MnYF6 (space group Fm-3m) by DFT (LDA) → magnetization M 0.50 μB per atom